At the optB88-vdW//rev-vdW-DF2 level, AlH$_2$F/Rh(111) (remark: the same calculation in rev-vdW-DF2 missed its lab check on binding energies; a bond is so stretched that an adsorbate may be little more than its pieces) shows a harmonic free energy of adsorption at 10 Pa and 200 °C of -2.21 eV, a harmonic free energy of adsorption at 10 Pa and 300 °C of -1.97 eV and a harmonic free energy of adsorption at 10 Pa and 400 °C of -1.73 eV.

According to LDA, Ti substituting for Al at the Σ5 (310)[001] symmetric tilt grain boundary in L12 Al3Sc (1.89 solute atoms per nm²) (remark: the functionals differ on the solute's moment) has a local magnetic moment on the Ti solute of 0.00 μB.

At the r²SCAN+rVV10 level, the reaction [C11H19O2]* + Hf(NMe2)4 → NMe2* + [C11H19O2]Hf(NMe2)3 (Hf(NMe2)4 = tetrakis(dimethylamido)hafnium) at a full inhibitor layer of 2,2,6,6-tetramethyl-3,5-heptanedione (enol) (bound by Hthd + NH2* → C11H19O2* + NH3; 1.7 per nm²) on amorphous Si3N4 with 4.3 NH2 and 4.3 NH per nm² (1.16 nm² cell) (remark: not checked against measurements; from a constrained structure, not a true saddle; its edge-sharing tetrahedra may be unusually reactive; one patch of a glass that a learned potential made; the slab has a lower form) shows an apparent activation energy relative to the separated reactants of 6.31 eV and a ΔE‡ (from the adsorbed state) of 7.00 eV.

According to PBEsol, a single Cu adatom on Nb(1 ML, pseudomorphic)/W(110) (remark: the same calculation in r2SCAN+rVV10 missed its lab check on metal adatoms; the added element's arrangement is assumed) has an E$_{ad}$, free-atom reference (negative for exothermic adsorption) of -3.752 eV.

According to r²SCAN ΔSCF on r²SCAN+rVV10 geometries, a C atom (bonded to 3 H and N; one of 4 alike) of intact adsorbed SiMe2(NMe2)2 on bare AlN(10-10) (coverage 1.08 per nm²) (remark: its lab check passed, but had no case like this; at best metastable, as a reacted form is lower) has a binding energy E$_b$ of the carbon 1s level with respect to the vacuum level of the surface without adsorbates (calibrated to one measured line) of 291.49 eV.

According to r2SCAN, a free-standing 3.94 nm thick (100) film of Mo (Im-3m) (25 atomic layers, 300 K, current along [001], by projection on atomic spheres) has a relative contribution of atomic layer 13 from the top to the ballistic conductance of 3.5 %.

According to HSE06 ΔSCF on r²SCAN+rVV10 geometries, a C atom (in C5H8O2; bonded to O and 3 C; C-O 1.40 Å, C-C 1.50 to 1.52 Å) of reacted acetylacetone (enol) (turned into C6H11O2 (with CH3 from the slab, on Si)) on CH$_3$-terminated amorphous SiO$_2$ (4.1 Si-CH$_3$ nm⁻²) (areal coverage of 0.69 per square nanometer) (remark: not checked against measurements; one small patch, and a learned potential made the glass; other products may be lower) has a C 1s binding energy shift vs. gas-phase acetylacetone (reference C bonded to O and 2 C, bond lengths to non-H atoms 1.25, 1.43 and 1.50 Å) of -1.95 eV.

At the detailed balance with unit sticking on r²SCAN+rVV10//rev-vdW-DF2 level, the C(CHCH$_3$)CHCHCHCH ring adsorbed on Ru(0001) (remark: the same calculation in rev-vdW-DF2 missed its lab check on binding energies) shows a log10 k$_{des}$ (s⁻¹) at 200 °C of -25.8, a log10 k$_{des}$ (s⁻¹) at 300 °C of -18.0 and a log10 k$_{des}$ (s⁻¹) at 400 °C of -12.5.

According to RPBE on rescaled r²SCAN geometries, the Br–vacancy complex in iridium (Fm-3m) (Br coordination: 12 Ir, incl. E$_f$(vacancy), Br source: HBr, H$_2$ released) (remark: not checked against measurements) has an energy of solution ΔE$_{sol}$ (ZPE not included) of 5.25 eV and a solution energy with zero-point vibrational energy (ZPVE) evaluated at the r2SCAN level of 5.24 eV.

According to LC-ωPBE-D3(BJ)/SMD//B3LYP-D4, the aqueous cleavage of the Si-O bond of Si(OH)2-O in the ring Si(OH)2O(SiH2O)2 (a cluster model of strained SiO2) by F⁻ (3 further explicit waters, etchant at 1 mol/L, associative path) (remark: this method missed its lab check) has a Gibbs free energy of association of the separated reactants into the reactant complex at 25 °C of 20.6 kJ/mol, a relative Gibbs energy of TS1 (Si-F formation, 25 °C, separated reactants taken as zero) of 44.2 kJ/mol, a free energy ΔG of the reaction intermediate referenced to infinitely separated reactants (adduct, 25 °C) of 25.5 kJ/mol, a free energy of the second transition state (Si–O bond breaking) relative to the isolated reactants at 25 °C of 54.7 kJ/mol and a free energy of the product complex with respect to the isolated reactants at 25 °C of 24.0 kJ/mol.

According to r2SCAN, aluminum on the gallium site with added hydrogen near the interface of a-HfO$_2$ on a-InGaZnO$_4$ (6.4 Å into the a-InGaZnO$_4$ from interface 1) (remark: one site in one model; not checked against measurements) has a reaction energy of passivation with H$_2$ as the atomic reservoir, E$_F$ at midgap of amorphous InGaZnO$_4$ (negative if exothermic) of -1.45 eV.

According to HISS, V_N defect in the interface region of Al$_2$O$_3$ on GaN(0001) (0.9 Å into the GaN from interface 2 (N-face (000-1) GaN against Al$_2$O$_3$), site bonded to 1 Al + 3 Ga) (remark: one site in one model; a metastable level in HSE06; not converged with the cell's size; the same calculation in HSE06 missed its lab check) has an ε(+3/+2) − E$_{VBM}$, GaN of 1.19 eV.

According to r²SCAN molecular dynamics, one impact of a neutral 15 eV Ar atom on dimerized Si(100) (2×1) with a single Cl chemisorbed on every dimer atom (incident along the normal, aimed at a point 0.1 Å from the highest Si atom, on a line that passes 0.75 Å from Cl 1.9 Å above the top and 0.10 Å from Si at the top, slab at 0 K, at the moment of the greatest force on the projectile) (remark: one trajectory, not a mean) has a force acting on the projectile of 19.0 eV/Å, a nearest-neighbour projectile–Cl separation d$_{NN}$ of 1.86 Å, a depth z of the projectile (z = 0 at the topmost host atom, z > 0 below) of -3.35 Å and a projectile KE of 5.33 eV.

At the r²SCAN-D4//ωB97X-D3(BJ) level, the gas-phase dissociative electron attachment e⁻ + Sb(vinyl)Cl2 → SbCl2⁻ + C2H3 (remark: not checked against measurements; a ground state's spin is unsure) shows a thermodynamic threshold (T = 0 K) of 0.86 eV.

According to transition-state theory on optB88-vdW//r²SCAN+rVV10, the reaction HfCl4 → HfCl3* + Cl* at a full inhibitor layer of pyrrole (bound by pyrrole → C4H4N* + ½ H2; 4.0 per nm²) on bare Cu(111) slab (1.48 nm² supercell, gas pressure 10 Pa) (remark: not checked against measurements; an unconfirmed saddle; the inhibitors move aside, over an unknown barrier; the product can fall back, so it assumes a further step that takes 1 s; with estimated vibrations) has a log10 of the net turnover frequency in s⁻¹ at 150 °C, neglecting competing reactions of -2.0, a log10 of the net turnover frequency in s⁻¹ at 250 °C, neglecting competing reactions of -3.7 and a log10 of the net turnover frequency in s⁻¹ at 350 °C, neglecting competing reactions of -5.1.

According to PBEsol, monoclinic HfO$_2$ (P21/c) alloyed with La and Ta at 6.25% and 6.25% of the metal sites, respectively (coherent with the (001) plane of the polar phase at -2% biaxial strain, in its own most stable orientation, one SQS supercell (Hf$_{28}$La$_2$Ta$_2$O$_{64}$)) (remark: not checked against measurements) has an average clamped static dielectric constant of 19.2, a clamped out-of-plane static dielectric constant with the long axis normal to the film and the 2-fold axis in-plane of 16.0, an orientationally averaged ε$_∞$ of 5.05, a smallest eigenvalue of the static ε$_r$ tensor at zero strain change of 15.8, a middle eigenvalue of the static dielectric tensor at fixed strain of 19.8 and a highest principal static relative permittivity at constant strain of 22.0.